Simulation summary

HgCd2S3 in Cmc2_1 was studied in r²SCAN+rVV10 shifted to the HSE06 gap, where its refractive index at 589 nm (along a) equals 2.62, its refractive index at 589 nm (along b) equals 2.63 and its refractive index at 589 nm (along c) equals 2.67.
Within r²SCAN+U+rVV10 shifted to the HSE06 gap, CoHPO3·H2O in Pca2_1 is found to have a refractive index at 589 nm (along a) of 1.67, a refractive index at 589 nm (along b) of 1.65 and a refractive index at 589 nm (along c) of 1.66.
Within r²SCAN+rVV10 shifted to the HSE06 gap, FrGdTe2 in R-3m is found to have a refractive index at 589 nm (across c) of 2.94 and a refractive index at 589 nm (along c) of 2.74.
Within r²SCAN+rVV10 shifted to the HSE06 gap, Rb2Pr2PaSe6 in C2/m is found to have a refractive index at 589 nm (perpendicular to the ab plane) of 2.14, a refractive index at 589 nm (along b) of 2.55 and a refractive index at 589 nm (along a) of 2.56.
Within r²SCAN shifted to the HSE06 gap, ordered CuI0.5Cl0.5 in I-42d is found to have a refractive index at 589 nm (across c) of 2.27 and a refractive index at 589 nm (along c) of 2.28.
Within r²SCAN shifted to the HSE06 gap, Ca3Ir(CN)3 in P6_3/m is found to have a refractive index at 589 nm (across c) of 3.22 and a refractive index at 589 nm (along c) of 2.25.
InSn2VCl8 in P-1 was studied in r²SCAN+U+rVV10 shifted to the HSE06 gap, where its refractive index at 589 nm (at 35° from a) equals 2.09, its refractive index at 589 nm (at 37° from b) equals 2.20 and its refractive index at 589 nm (at 16° from c) equals 2.28.
K2SiN2 in Ibam was studied in r²SCAN shifted to the HSE06 gap, where its refractive index at 589 nm (along a) equals 1.92, its refractive index at 589 nm (along b) equals 1.87 and its refractive index at 589 nm (along c) equals 1.94.
Within r²SCAN+rVV10 shifted to the HSE06 gap, chromium phosphorus tetrasulfide in P-1 is found to have a refractive index at 589 nm (at 42° from b) of 2.29, a refractive index at 589 nm (at 47° from c) of 2.65 and a refractive index at 589 nm (at 3° from a) of 2.93.
Within r²SCAN shifted to the HSE06 gap, SrZr(PO4)2 in P-3m1 is found to have a refractive index at 589 nm (across c) of 1.69 and a refractive index at 589 nm (along c) of 1.73.
Within r²SCAN shifted to the HSE06 gap, NaLaOsO6 in P312 is found to have a refractive index at 589 nm (across c) of 2.81 and a refractive index at 589 nm (along c) of 3.13.
AgCdAlF6 in P-31c was studied in r²SCAN shifted to the HSE06 gap, where its refractive index at 589 nm (across c) equals 1.51 and its refractive index at 589 nm (along c) equals 1.49.